Computed values

Si$_3$H$_8$* → SiH$_3$SiH$_2$* + SiH$_3$* step on a mixed Co/Si-terminated CoSi(100) slab carrying 2.6 co-adsorbed acac per nm², 1.56 nm² cell, acac: acetylacetonate | r2SCAN+rVV10//rev-vdW-DF2 (remark: the same calculation in rev-vdW-DF2 missed its lab check on clean surfaces' barriers; the slab's lower magnetic state isn't used) | reverse reaction barrier with respect to separately adsorbed products: 0.69 eV | E$_a$,app (from the gas-phase reactant): -0.84 eV
elementary step CO$_2$* → CO* + O* on CO-precovered Ir(211) (7.3 CO/nm²), cell cross-section 1.09 nm^2 | optB88-vdW//rev-vdW-DF2 (remark: the same calculation in rev-vdW-DF2 missed its lab check on clean surfaces' barriers; the layer rearranges into a higher form than its reference, and a lower one may exist; the layer has a lower arrangement that the search missed; the barrier may be too high, as the path starts above the reactants' lowest state; counts from the reactant's rearranged layer) | reverse reaction barrier with respect to separately adsorbed products: 1.64 eV